C24H12I4N2 (P-1) | DFT-HSE06 | calculated minimum direct band gap: 2.06 eV | calculated fundamental gap including spin–orbit effects: 1.97 eV | calculated minimum vertical band gap in the presence of SOC: 1.97 eV
CsPtAtO6 (P312) | DFT-HSE06 | calculated minimum direct band gap: 2.29 eV | calculated fundamental gap including spin–orbit effects: 1.92 eV | calculated minimum vertical band gap in the presence of SOC: 1.99 eV
F6NiRh (Fm-3m) | DFT-HSE06 | calculated minimum direct band gap: 2.04 eV
Fr2InNaSb2 (Ibam) | r²SCAN+rVV10 | calculated minimum direct band gap: 1.13 eV | calculated fundamental gap including spin–orbit effects: 0.84 eV | calculated minimum vertical band gap in the presence of SOC: 0.97 eV
IrO6RbW (Imma) | DFT-HSE06 | calculated minimum direct band gap: 1.37 eV
NiS2 (R-3m) | DFT-HSE06 | calculated minimum direct band gap: 1.05 eV | calculated fundamental gap including spin–orbit effects: 0.54 eV [lab value: NiS2 (pyrite, Pa-3): band gap 0.3 eV]
Ba3Y2MoO9 (C2/c) | DFT-HSE06 | calculated minimum direct band gap: 3.42 eV | calculated fundamental gap including spin–orbit effects: 3.38 eV
C12H18Cu4I4N4 (P-1) | DFT-HSE06 | calculated minimum direct band gap: 3.81 eV | calculated fundamental gap including spin–orbit effects: 3.70 eV | calculated minimum vertical band gap in the presence of SOC: 3.70 eV
Ag4GeO5 (I4) | DFT-HSE06 | calculated minimum direct band gap: 0.70 eV | calculated fundamental gap including spin–orbit effects: 0.51 eV | calculated minimum vertical band gap in the presence of SOC: 0.64 eV
ErBO3 (C2/c) | DFT-HSE06 (remark: 4f levels left out) | calculated minimum direct band gap: 7.47 eV
RbTa(PO4)2 (C2/m) | DFT-HSE06 | calculated minimum direct band gap: 5.20 eV | calculated fundamental gap including spin–orbit effects: 5.02 eV | calculated minimum vertical band gap in the presence of SOC: 5.14 eV
AgKTe (P63/mmc) | DFT-HSE06 | calculated minimum direct band gap: 1.42 eV | calculated fundamental gap including spin–orbit effects: 1.22 eV | calculated minimum vertical band gap in the presence of SOC: 1.22 eV